Q: What does binary-encounter-Bethe (BEB) theory on G0W0 levels//ωB97X-D3(BJ) give for gaseous InMe2Br (name: bromodimethylindium) (remark: not checked against measurements)?
A: The electron-impact ionization rate constant (Maxwellian EEDF, Te = 2 eV) is 5.5e-16 m³/s, the electron-impact ionization rate constant (Maxwellian EEDF, Te = 3 eV) is 4.2e-15 m³/s, the electron-impact ionization rate constant (Maxwellian EEDF, Te = 5 eV) is 2.5e-14 m³/s and the electron-impact ionization rate constant (Maxwellian EEDF, Te = 10 eV) is 1.2e-13 m³/s.

Task: estimate the binary-encounter-Bethe (BEB) theory on G0W0 levels//ωB97X-D3(BJ) result for gaseous AsH2Br (name: bromoarsine) (remark: not checked against measurements).
Answer: electron-impact ionization rate constant (Maxwellian EEDF, Te = 2 eV) 3.4e-16 m³/s, electron-impact ionization rate constant (Maxwellian EEDF, Te = 3 eV) 2.7e-15 m³/s, electron-impact ionization rate constant (Maxwellian EEDF, Te = 5 eV) 1.7e-14 m³/s and electron-impact ionization rate constant (Maxwellian EEDF, Te = 10 eV) 7.8e-14 m³/s

Q: What does binary-encounter-Bethe (BEB) theory on G0W0 levels//ωB97X-D3(BJ) give for gaseous AlMe(NH3) (name: ammine(methyl)aluminium) (remark: not checked against measurements)?
A: The electron-impact ionization rate constant (Maxwellian EEDF, Te = 2 eV) is 2e-15 m³/s, the electron-impact ionization rate constant (Maxwellian EEDF, Te = 3 eV) is 8.5e-15 m³/s, the electron-impact ionization rate constant (Maxwellian EEDF, Te = 5 eV) is 3.2e-14 m³/s and the electron-impact ionization rate constant (Maxwellian EEDF, Te = 10 eV) is 1.1e-13 m³/s.

Q: What does binary-encounter-Bethe (BEB) theory on G0W0 levels//ωB97X-D3(BJ) give for gaseous ScH (name: scandium monohydride) (remark: not checked against measurements; a ground state's spin is unsure; spin-contaminated)?
A: The electron-impact ionization rate constant (Maxwellian EEDF, Te = 2 eV) is 1.7e-15 m³/s, the electron-impact ionization rate constant (Maxwellian EEDF, Te = 3 eV) is 6.9e-15 m³/s, the electron-impact ionization rate constant (Maxwellian EEDF, Te = 5 eV) is 2.4e-14 m³/s and the electron-impact ionization rate constant (Maxwellian EEDF, Te = 10 eV) is 7.4e-14 m³/s.

Q: What does binary-encounter-Bethe (BEB) theory on G0W0 levels//ωB97X-D3(BJ) give for gaseous BCl3(PMe3) (name: trichloro(trimethylphosphine)boron) (remark: not checked against measurements)?
A: The electron-impact ionization rate constant (Maxwellian EEDF, Te = 2 eV) is 6e-16 m³/s, the electron-impact ionization rate constant (Maxwellian EEDF, Te = 3 eV) is 5.2e-15 m³/s, the electron-impact ionization rate constant (Maxwellian EEDF, Te = 5 eV) is 3.5e-14 m³/s and the electron-impact ionization rate constant (Maxwellian EEDF, Te = 10 eV) is 1.8e-13 m³/s.

Task: estimate the binary-encounter-Bethe (BEB) theory on G0W0 levels//ωB97X-D3(BJ) result for gaseous GeH(OH)3 (name: trihydroxygermane) (remark: not checked against measurements).
Answer: electron-impact ionization rate constant (Maxwellian EEDF, Te = 2 eV) 9.4e-17 m³/s, electron-impact ionization rate constant (Maxwellian EEDF, Te = 3 eV) 1.1e-15 m³/s, electron-impact ionization rate constant (Maxwellian EEDF, Te = 5 eV) 8.7e-15 m³/s and electron-impact ionization rate constant (Maxwellian EEDF, Te = 10 eV) 5.3e-14 m³/s

Q: What does binary-encounter-Bethe (BEB) theory on G0W0 levels//ωB97X-D3(BJ) give for gaseous MoO2(NEtMe) (name: (ethylmethylamido)dioxomolybdenum) (remark: not checked against measurements)?
A: The electron-impact ionization rate constant (Maxwellian EEDF, Te = 2 eV) is 4.3e-16 m³/s, the electron-impact ionization rate constant (Maxwellian EEDF, Te = 3 eV) is 3.5e-15 m³/s, the electron-impact ionization rate constant (Maxwellian EEDF, Te = 5 eV) is 2.3e-14 m³/s and the electron-impact ionization rate constant (Maxwellian EEDF, Te = 10 eV) is 1.2e-13 m³/s.

Q: What does binary-encounter-Bethe (BEB) theory on G0W0 levels//ωB97X-D3(BJ) give for gaseous InMe2(SiCl3) (name: dimethyl(trichlorosilyl)indium) (remark: not checked against measurements)?
A: The electron-impact ionization rate constant (Maxwellian EEDF, Te = 2 eV) is 6.1e-16 m³/s, the electron-impact ionization rate constant (Maxwellian EEDF, Te = 3 eV) is 5.1e-15 m³/s, the electron-impact ionization rate constant (Maxwellian EEDF, Te = 5 eV) is 3.4e-14 m³/s and the electron-impact ionization rate constant (Maxwellian EEDF, Te = 10 eV) is 1.7e-13 m³/s.

Task: estimate the binary-encounter-Bethe (BEB) theory on G0W0 levels//ωB97X-D3(BJ) result for gaseous SbFBr (name: bromofluoroantimony) (remark: not checked against measurements).
Answer: electron-impact ionization rate constant (Maxwellian EEDF, Te = 2 eV) 3.9e-16 m³/s, electron-impact ionization rate constant (Maxwellian EEDF, Te = 3 eV) 2.8e-15 m³/s, electron-impact ionization rate constant (Maxwellian EEDF, Te = 5 eV) 1.6e-14 m³/s and electron-impact ionization rate constant (Maxwellian EEDF, Te = 10 eV) 7.6e-14 m³/s

Q: What does binary-encounter-Bethe (BEB) theory on G0W0 levels//ωB97X-D3(BJ) give for gaseous La(NH2)(NEtMe)2 (name: amidobis(ethylmethylamido)lanthanum) (remark: not checked against measurements)?
A: The electron-impact ionization rate constant (Maxwellian EEDF, Te = 2 eV) is 1.9e-15 m³/s, the electron-impact ionization rate constant (Maxwellian EEDF, Te = 3 eV) is 1.1e-14 m³/s, the electron-impact ionization rate constant (Maxwellian EEDF, Te = 5 eV) is 5.7e-14 m³/s and the electron-impact ionization rate constant (Maxwellian EEDF, Te = 10 eV) is 2.6e-13 m³/s.

Q: What does binary-encounter-Bethe (BEB) theory on G0W0 levels//ωB97X-D3(BJ) give for gaseous YCl2(SMe) (name: dichloro(methanethiolato)yttrium) (remark: not checked against measurements)?
A: The electron-impact ionization rate constant (Maxwellian EEDF, Te = 2 eV) is 6.1e-16 m³/s, the electron-impact ionization rate constant (Maxwellian EEDF, Te = 3 eV) is 4.9e-15 m³/s, the electron-impact ionization rate constant (Maxwellian EEDF, Te = 5 eV) is 3e-14 m³/s and the electron-impact ionization rate constant (Maxwellian EEDF, Te = 10 eV) is 1.5e-13 m³/s.

Task: estimate the binary-encounter-Bethe (BEB) theory on G0W0 levels//ωB97X-D3(BJ) result for gaseous InMe2(dmp) (name: (3-dimethylaminopropyl)dimethylindium (DADI)) (remark: not checked against measurements).
Answer: electron-impact ionization rate constant (Maxwellian EEDF, Te = 2 eV) 1e-15 m³/s, electron-impact ionization rate constant (Maxwellian EEDF, Te = 3 eV) 6.9e-15 m³/s, electron-impact ionization rate constant (Maxwellian EEDF, Te = 5 eV) 4.1e-14 m³/s and electron-impact ionization rate constant (Maxwellian EEDF, Te = 10 eV) 2e-13 m³/s

Q: What does binary-encounter-Bethe (BEB) theory on G0W0 levels//ωB97X-D3(BJ) give for gaseous GeH2Et (name: ethyldihydridogermanium) (remark: not checked against measurements)?
A: The electron-impact ionization rate constant (Maxwellian EEDF, Te = 2 eV) is 4.5e-16 m³/s, the electron-impact ionization rate constant (Maxwellian EEDF, Te = 3 eV) is 3.1e-15 m³/s, the electron-impact ionization rate constant (Maxwellian EEDF, Te = 5 eV) is 1.8e-14 m³/s and the electron-impact ionization rate constant (Maxwellian EEDF, Te = 10 eV) is 8.4e-14 m³/s.

Q: What does binary-encounter-Bethe (BEB) theory on G0W0 levels//ωB97X-D3(BJ) give for gaseous MoH(CO) (name: carbonylhydridomolybdenum) (remark: not checked against measurements)?
A: The electron-impact ionization rate constant (Maxwellian EEDF, Te = 2 eV) is 7.7e-16 m³/s, the electron-impact ionization rate constant (Maxwellian EEDF, Te = 3 eV) is 4.5e-15 m³/s, the electron-impact ionization rate constant (Maxwellian EEDF, Te = 5 eV) is 2.2e-14 m³/s and the electron-impact ionization rate constant (Maxwellian EEDF, Te = 10 eV) is 8.7e-14 m³/s.

Task: estimate the binary-encounter-Bethe (BEB) theory on Hartree-Fock orbitals with an ωB97M-V threshold result for gaseous P(OH)(OiPr)2 (name: hydroxydiisopropoxyphosphine) (remark: not checked against measurements).
Answer: electron-impact ionization rate constant (Maxwellian EEDF, Te = 2 eV) 3.3e-16 m³/s, electron-impact ionization rate constant (Maxwellian EEDF, Te = 3 eV) 3e-15 m³/s, electron-impact ionization rate constant (Maxwellian EEDF, Te = 5 eV) 2.2e-14 m³/s and electron-impact ionization rate constant (Maxwellian EEDF, Te = 10 eV) 1.3e-13 m³/s

Task: estimate the binary-encounter-Bethe (BEB) theory on Hartree-Fock orbitals with an ωB97M-V threshold result for gaseous SbO2 (name: antimony dioxide) (remark: not checked against measurements).
Answer: electron-impact ionization rate constant (Maxwellian EEDF, Te = 2 eV) 2e-16 m³/s, electron-impact ionization rate constant (Maxwellian EEDF, Te = 3 eV) 1.6e-15 m³/s, electron-impact ionization rate constant (Maxwellian EEDF, Te = 5 eV) 1e-14 m³/s and electron-impact ionization rate constant (Maxwellian EEDF, Te = 10 eV) 5.1e-14 m³/s

Q: What does binary-encounter-Bethe (BEB) theory on G0W0 levels//ωB97X-D3(BJ) give for gaseous Sc(OH)(OiPr)2 (name: hydroxodiisopropoxoscandium) (remark: not checked against measurements)?
A: The electron-impact ionization rate constant (Maxwellian EEDF, Te = 2 eV) is 5.6e-16 m³/s, the electron-impact ionization rate constant (Maxwellian EEDF, Te = 3 eV) is 4.9e-15 m³/s, the electron-impact ionization rate constant (Maxwellian EEDF, Te = 5 eV) is 3.4e-14 m³/s and the electron-impact ionization rate constant (Maxwellian EEDF, Te = 10 eV) is 1.8e-13 m³/s.

Q: What does binary-encounter-Bethe (BEB) theory on G0W0 levels//ωB97X-D3(BJ) give for gaseous V(NMe2)2 (name: bis(dimethylamido)vanadium) (remark: not checked against measurements)?
A: The electron-impact ionization rate constant (Maxwellian EEDF, Te = 2 eV) is 1.5e-15 m³/s, the electron-impact ionization rate constant (Maxwellian EEDF, Te = 3 eV) is 8e-15 m³/s, the electron-impact ionization rate constant (Maxwellian EEDF, Te = 5 eV) is 3.9e-14 m³/s and the electron-impact ionization rate constant (Maxwellian EEDF, Te = 10 eV) is 1.7e-13 m³/s.

Q: What does binary-encounter-Bethe (BEB) theory on G0W0 levels//ωB97X-D3(BJ) give for gaseous MoO2F (name: fluorodioxomolybdenum) (remark: not checked against measurements)?
A: The electron-impact ionization rate constant (Maxwellian EEDF, Te = 2 eV) is 1e-16 m³/s, the electron-impact ionization rate constant (Maxwellian EEDF, Te = 3 eV) is 1e-15 m³/s, the electron-impact ionization rate constant (Maxwellian EEDF, Te = 5 eV) is 7.9e-15 m³/s and the electron-impact ionization rate constant (Maxwellian EEDF, Te = 10 eV) is 4.8e-14 m³/s.

Q: What does binary-encounter-Bethe (BEB) theory on G0W0 levels//ωB97X-D3(BJ) give for gaseous CoO(OH)2 (name: dihydroxooxocobalt) (remark: not checked against measurements)?
A: The electron-impact ionization rate constant (Maxwellian EEDF, Te = 2 eV) is 1e-16 m³/s, the electron-impact ionization rate constant (Maxwellian EEDF, Te = 3 eV) is 1.1e-15 m³/s, the electron-impact ionization rate constant (Maxwellian EEDF, Te = 5 eV) is 8.2e-15 m³/s and the electron-impact ionization rate constant (Maxwellian EEDF, Te = 10 eV) is 4.9e-14 m³/s.

Q: What does binary-encounter-Bethe (BEB) theory on G0W0 levels//ωB97X-D3(BJ) give for gaseous Zr(vinyl)(NMe2)3 (name: tris(dimethylamido)(vinyl)zirconium) (remark: not checked against measurements)?
A: The electron-impact ionization rate constant (Maxwellian EEDF, Te = 2 eV) is 1.7e-15 m³/s, the electron-impact ionization rate constant (Maxwellian EEDF, Te = 3 eV) is 1.1e-14 m³/s, the electron-impact ionization rate constant (Maxwellian EEDF, Te = 5 eV) is 5.9e-14 m³/s and the electron-impact ionization rate constant (Maxwellian EEDF, Te = 10 eV) is 2.8e-13 m³/s.

Q: What does binary-encounter-Bethe (BEB) theory on G0W0 levels//ωB97X-D3(BJ) give for gaseous Ru(CO) (name: carbonylruthenium) (remark: not checked against measurements)?
A: The electron-impact ionization rate constant (Maxwellian EEDF, Te = 2 eV) is 1.1e-15 m³/s, the electron-impact ionization rate constant (Maxwellian EEDF, Te = 3 eV) is 5.6e-15 m³/s, the electron-impact ionization rate constant (Maxwellian EEDF, Te = 5 eV) is 2.5e-14 m³/s and the electron-impact ionization rate constant (Maxwellian EEDF, Te = 10 eV) is 9.7e-14 m³/s.

Q: What does binary-encounter-Bethe (BEB) theory on G0W0 levels//ωB97X-D3(BJ) give for gaseous Rh(CO)(NH3) (name: ammine(carbonyl)rhodium) (remark: not checked against measurements)?
A: The electron-impact ionization rate constant (Maxwellian EEDF, Te = 2 eV) is 1.5e-15 m³/s, the electron-impact ionization rate constant (Maxwellian EEDF, Te = 3 eV) is 7.2e-15 m³/s, the electron-impact ionization rate constant (Maxwellian EEDF, Te = 5 eV) is 3.1e-14 m³/s and the electron-impact ionization rate constant (Maxwellian EEDF, Te = 10 eV) is 1.2e-13 m³/s.

Task: estimate the binary-encounter-Bethe (BEB) theory on G0W0 levels//ωB97X-D3(BJ) result for gaseous ScCl2(NMe2) (name: dichloro(dimethylamido)scandium) (remark: not checked against measurements).
Answer: electron-impact ionization rate constant (Maxwellian EEDF, Te = 2 eV) 4.7e-16 m³/s, electron-impact ionization rate constant (Maxwellian EEDF, Te = 3 eV) 4e-15 m³/s, electron-impact ionization rate constant (Maxwellian EEDF, Te = 5 eV) 2.6e-14 m³/s and electron-impact ionization rate constant (Maxwellian EEDF, Te = 10 eV) 1.4e-13 m³/s

Task: estimate the binary-encounter-Bethe (BEB) theory on G0W0 levels//ωB97X-D3(BJ) result for gaseous AlMe2(OSiMe3) (name: dimethyl(trimethylsiloxo)aluminium) (remark: not checked against measurements).
Answer: electron-impact ionization rate constant (Maxwellian EEDF, Te = 2 eV) 4.7e-16 m³/s, electron-impact ionization rate constant (Maxwellian EEDF, Te = 3 eV) 4.3e-15 m³/s, electron-impact ionization rate constant (Maxwellian EEDF, Te = 5 eV) 3.1e-14 m³/s and electron-impact ionization rate constant (Maxwellian EEDF, Te = 10 eV) 1.7e-13 m³/s

Q: What does binary-encounter-Bethe (BEB) theory on G0W0 levels//ωB97X-D3(BJ) give for gaseous LuI3 (name: lutetium triiodide) (remark: not checked against measurements)?
A: The electron-impact ionization rate constant (Maxwellian EEDF, Te = 2 eV) is 1.1e-15 m³/s, the electron-impact ionization rate constant (Maxwellian EEDF, Te = 3 eV) is 7.8e-15 m³/s, the electron-impact ionization rate constant (Maxwellian EEDF, Te = 5 eV) is 4.4e-14 m³/s and the electron-impact ionization rate constant (Maxwellian EEDF, Te = 10 eV) is 1.9e-13 m³/s.

Task: estimate the binary-encounter-Bethe (BEB) theory on G0W0 levels//ωB97X-D3(BJ) result for gaseous GaMe2Br (name: bromodimethylgallium) (remark: not checked against measurements).
Answer: electron-impact ionization rate constant (Maxwellian EEDF, Te = 2 eV) 4.1e-16 m³/s, electron-impact ionization rate constant (Maxwellian EEDF, Te = 3 eV) 3.3e-15 m³/s, electron-impact ionization rate constant (Maxwellian EEDF, Te = 5 eV) 2.1e-14 m³/s and electron-impact ionization rate constant (Maxwellian EEDF, Te = 10 eV) 1e-13 m³/s

Task: estimate the binary-encounter-Bethe (BEB) theory on G0W0 levels//ωB97X-D3(BJ) result for gaseous BCl3(SMe2) (name: trichloro(dimethyl sulfide)boron) (remark: not checked against measurements).
Answer: electron-impact ionization rate constant (Maxwellian EEDF, Te = 2 eV) 4.8e-16 m³/s, electron-impact ionization rate constant (Maxwellian EEDF, Te = 3 eV) 4.3e-15 m³/s, electron-impact ionization rate constant (Maxwellian EEDF, Te = 5 eV) 3e-14 m³/s and electron-impact ionization rate constant (Maxwellian EEDF, Te = 10 eV) 1.6e-13 m³/s

Q: What does binary-encounter-Bethe (BEB) theory on G0W0 levels//ωB97X-D3(BJ) give for gaseous APTES (name: (3-aminopropyl)triethoxysilane) (remark: not checked against measurements)?
A: The electron-impact ionization rate constant (Maxwellian EEDF, Te = 2 eV) is 6.7e-16 m³/s, the electron-impact ionization rate constant (Maxwellian EEDF, Te = 3 eV) is 6e-15 m³/s, the electron-impact ionization rate constant (Maxwellian EEDF, Te = 5 eV) is 4.3e-14 m³/s and the electron-impact ionization rate constant (Maxwellian EEDF, Te = 10 eV) is 2.4e-13 m³/s.

Q: What does binary-encounter-Bethe (BEB) theory on Hartree-Fock orbitals with an ωB97M-V threshold give for gaseous Y(iPr-fmd)3 (name: tris(N,N'-diisopropylformamidinato)yttrium) (remark: not checked against measurements)?
A: The electron-impact ionization rate constant (Maxwellian EEDF, Te = 2 eV) is 2.1e-15 m³/s, the electron-impact ionization rate constant (Maxwellian EEDF, Te = 3 eV) is 1.4e-14 m³/s, the electron-impact ionization rate constant (Maxwellian EEDF, Te = 5 eV) is 8.6e-14 m³/s and the electron-impact ionization rate constant (Maxwellian EEDF, Te = 10 eV) is 4.6e-13 m³/s.

Q: What does binary-encounter-Bethe (BEB) theory on G0W0 levels//ωB97X-D3(BJ) give for gaseous In(SiH3)3 (name: tris(silyl)indium) (remark: not checked against measurements)?
A: The electron-impact ionization rate constant (Maxwellian EEDF, Te = 2 eV) is 8.3e-16 m³/s, the electron-impact ionization rate constant (Maxwellian EEDF, Te = 3 eV) is 6e-15 m³/s, the electron-impact ionization rate constant (Maxwellian EEDF, Te = 5 eV) is 3.5e-14 m³/s and the electron-impact ionization rate constant (Maxwellian EEDF, Te = 10 eV) is 1.6e-13 m³/s.

Task: estimate the binary-encounter-Bethe (BEB) theory on G0W0 levels//ωB97X-D3(BJ) result for gaseous SeH(NH2) (name: amidohydridoselenium) (remark: not checked against measurements).
Answer: electron-impact ionization rate constant (Maxwellian EEDF, Te = 2 eV) 3.6e-16 m³/s, electron-impact ionization rate constant (Maxwellian EEDF, Te = 3 eV) 2.5e-15 m³/s, electron-impact ionization rate constant (Maxwellian EEDF, Te = 5 eV) 1.4e-14 m³/s and electron-impact ionization rate constant (Maxwellian EEDF, Te = 10 eV) 6.2e-14 m³/s